First-principles data

Bi2Te3-type In2Te3 (R-3m) by r2SCAN+D3(BJ) → lattice constant a 4.266 Å, lattice constant c 29.41 Å, density 6.582 g/cm³, mean distance to the nearest neighbour 2.930 Å, shortest distance from Te to its first shell of neighbours 2.877 Å, longest distance from Te to its first shell of neighbours 3.145 Å [experiment: a = 4.27, c = 29.65 Å (tetradymite type, high-pressure phase); In2Te3 (α, F-43m): density 5.79 g/cm³ (300 K)]
Al3GaInP5 (Imm2), +0.5% isotropic strain within the (001) plane by HISS → calculated smallest direct gap 2.601 eV